Simulation summary

underdense amorphous InGaZnO4 of density 4.75 g/cm³, O atom (neighbours Zn at 1.85 Å (which has 3 O), Ga at 1.90 Å (4 O), In at 2.12 Å (3 O); 2.68 Å from the defect) at an O vacancy (charge 0; the missing O was bonded to 2 In and 1 Zn; nearest metals In at 2.1 Å, In at 2.2 Å, Zn at 2.5 Å, Zn at 2.8 Å and Zn at 3.6 Å), 1 eV broadening, energies calibrated against the measured ZnO peak | r2SCAN with half a core hole (remark: such values missed their lab check; a learned potential made the glass) | onset of the O K-edge absorption (where the cross-section reaches 0.25 Mb): 531.45 eV | centroid of the O K-edge absorption (over 528 to 548 eV): 538.74 eV | peak energy of the O K-edge absorption (1st of 3 peaks): 535.0 eV | peak energy of the O K-edge absorption (2nd of 3 peaks): 541.1 eV | peak energy of the O K-edge absorption (3rd of 3 peaks): 547.1 eV